When gaseous Zn(SiH3)2 (name: bis(silyl)zinc) is calculated with G0W0@ωB97X-D3(BJ)//ωB97X-D3(BJ), the ionisation energy of occupied level 1, counted from the highest, degenerate levels grouped is 8.9 eV.
When gaseous FCN (name: cyanogen fluoride) is calculated with G0W0@ωB97X-D3(BJ)//ωB97X-D3(BJ), the ionisation energy of occupied level 1, counted from the highest, degenerate levels grouped is 13.6 eV, the ionisation energy of occupied level 2, counted from the highest, degenerate levels grouped is 14.6 eV and the ionisation energy of occupied level 3, counted from the highest, degenerate levels grouped is 19.8 eV.
When gaseous CrO2H(NMe2) (name: (dimethylamido)hydridodioxochromium) is calculated with G0W0@ωB97X-D3(BJ)//ωB97X-D3(BJ) (remark: not checked against measurements), the ionisation energy of occupied level 1, counted from the highest, degenerate levels grouped is 10.3 eV, the ionisation energy of occupied level 2, counted from the highest, degenerate levels grouped is 11.1 eV, the ionisation energy of occupied level 3, counted from the highest, degenerate levels grouped is 11.7 eV, the ionisation energy of occupied level 4, counted from the highest, degenerate levels grouped is 12.1 eV, the ionisation energy of occupied level 5, counted from the highest, degenerate levels grouped is 12.6 eV and the ionisation energy of occupied level 6, counted from the highest, degenerate levels grouped is 13.1 eV.
When gaseous Ni(vtms)(CO)3 (name: tricarbonyl(vinyltrimethylsilane)nickel) is calculated with G0W0@ωB97X-D3(BJ)//ωB97X-D3(BJ) (remark: not checked against measurements), the ionisation energy of occupied level 1, counted from the highest, degenerate levels grouped is 7.8 eV, the ionisation energy of occupied level 2, counted from the highest, degenerate levels grouped is 8.1 eV, the ionisation energy of occupied level 3, counted from the highest, degenerate levels grouped is 8.9 eV, the ionisation energy of occupied level 4, counted from the highest, degenerate levels grouped is 10.6 eV, the ionisation energy of occupied level 5, counted from the highest, degenerate levels grouped is 11.0 eV and the ionisation energy of occupied level 6, counted from the highest, degenerate levels grouped is 11.0 eV.
We ran G0W0@ωB97X-D3(BJ)//ωB97X-D3(BJ) on gaseous TiF(OH)2 (name: fluorodihydroxotitanium) (remark: not checked against measurements) and found that its ionisation energy of occupied level 1, counted from the highest, degenerate levels grouped is 8.3 eV, its ionisation energy of occupied level 2, counted from the highest, degenerate levels grouped is 12.2 eV, its ionisation energy of occupied level 3, counted from the highest, degenerate levels grouped is 12.5 eV, its ionisation energy of occupied level 4, counted from the highest, degenerate levels grouped is 14.3 eV, its ionisation energy of occupied level 5, counted from the highest, degenerate levels grouped is 14.9 eV and its ionisation energy of occupied level 6, counted from the highest, degenerate levels grouped is 17.0 eV.
When gaseous InCl(NH2) (name: amidochloroindium) is calculated with G0W0@ωB97X-D3(BJ)//ωB97X-D3(BJ) (remark: not checked against measurements), the ionisation energy of occupied level 1, counted from the highest, degenerate levels grouped is 8.6 eV, the ionisation energy of occupied level 2, counted from the highest, degenerate levels grouped is 9.8 eV, the ionisation energy of occupied level 3, counted from the highest, degenerate levels grouped is 10.3 eV, the ionisation energy of occupied level 4, counted from the highest, degenerate levels grouped is 11.2 eV, the ionisation energy of occupied level 5, counted from the highest, degenerate levels grouped is 11.9 eV and the ionisation energy of occupied level 6, counted from the highest, degenerate levels grouped is 12.4 eV.
When gaseous HfS (name: hafnium monosulfide) is calculated with G0W0@ωB97X-D3(BJ)//ωB97X-D3(BJ) (remark: not checked against measurements), the ionisation energy of occupied level 1, counted from the highest, degenerate levels grouped is 7.6 eV, the ionisation energy of occupied level 2, counted from the highest, degenerate levels grouped is 9.6 eV, the ionisation energy of occupied level 3, counted from the highest, degenerate levels grouped is 10.4 eV and the ionisation energy of occupied level 4, counted from the highest, degenerate levels grouped is 19.5 eV.
When gaseous ZrMeCl2 (name: dichloro(methyl)zirconium) is calculated with G0W0@ωB97X-D3(BJ)//ωB97X-D3(BJ) (remark: not checked against measurements), the ionisation energy of occupied level 1, counted from the highest, degenerate levels grouped is 7.7 eV, the ionisation energy of occupied level 2, counted from the highest, degenerate levels grouped is 10.3 eV, the ionisation energy of occupied level 3, counted from the highest, degenerate levels grouped is 12.0 eV, the ionisation energy of occupied level 4, counted from the highest, degenerate levels grouped is 12.2 eV, the ionisation energy of occupied level 5, counted from the highest, degenerate levels grouped is 12.6 eV and the ionisation energy of occupied level 6, counted from the highest, degenerate levels grouped is 13.3 eV.
When gaseous Nb(O)Me3 (name: trimethyloxoniobium) is calculated with G0W0@ωB97X-D3(BJ)//ωB97X-D3(BJ) (remark: not checked against measurements), the ionisation energy of occupied level 1, counted from the highest, degenerate levels grouped is 10.3 eV, the ionisation energy of occupied level 2, counted from the highest, degenerate levels grouped is 10.6 eV, the ionisation energy of occupied level 3, counted from the highest, degenerate levels grouped is 12.1 eV, the ionisation energy of occupied level 4, counted from the highest, degenerate levels grouped is 12.1 eV, the ionisation energy of occupied level 5, counted from the highest, degenerate levels grouped is 13.8 eV and the ionisation energy of occupied level 6, counted from the highest, degenerate levels grouped is 14.2 eV.
When gaseous Mo(PF3)4 (name: tetrakis(trifluorophosphine)molybdenum) is calculated with G0W0@ωB97X-D3(BJ)//ωB97X-D3(BJ) (remark: not checked against measurements), the ionisation energy of occupied level 1, counted from the highest, degenerate levels grouped is 8.9 eV, the ionisation energy of occupied level 2, counted from the highest, degenerate levels grouped is 12.3 eV, the ionisation energy of occupied level 3, counted from the highest, degenerate levels grouped is 12.8 eV, the ionisation energy of occupied level 4, counted from the highest, degenerate levels grouped is 13.1 eV, the ionisation energy of occupied level 5, counted from the highest, degenerate levels grouped is 14.2 eV and the ionisation energy of occupied level 6, counted from the highest, degenerate levels grouped is 15.6 eV.
When gaseous MoO(OMe) (name: methoxooxomolybdenum) is calculated with G0W0@ωB97X-D3(BJ)//ωB97X-D3(BJ) (remark: not checked against measurements), the ionisation energy of occupied level 1, counted from the highest, degenerate levels grouped is 7.9 eV, the ionisation energy of occupied level 2, counted from the highest, degenerate levels grouped is 9.2 eV, the ionisation energy of occupied level 3, counted from the highest, degenerate levels grouped is 11.2 eV, the ionisation energy of occupied level 4, counted from the highest, degenerate levels grouped is 11.5 eV, the ionisation energy of occupied level 5, counted from the highest, degenerate levels grouped is 11.9 eV and the ionisation energy of occupied level 6, counted from the highest, degenerate levels grouped is 12.4 eV.
We ran G0W0@ωB97X-D3(BJ)//ωB97X-D3(BJ) on gaseous PS2 (name: phosphorus disulfide) (remark: not checked against measurements) and found that its ionisation energy of occupied level 1, counted from the highest, degenerate levels grouped is 9.4 eV, its ionisation energy of occupied level 2, counted from the highest, degenerate levels grouped is 9.8 eV, its ionisation energy of occupied level 3, counted from the highest, degenerate levels grouped is 10.3 eV, its ionisation energy of occupied level 4, counted from the highest, degenerate levels grouped is 12.3 eV, its ionisation energy of occupied level 5, counted from the highest, degenerate levels grouped is 12.6 eV and its ionisation energy of occupied level 6, counted from the highest, degenerate levels grouped is 12.9 eV.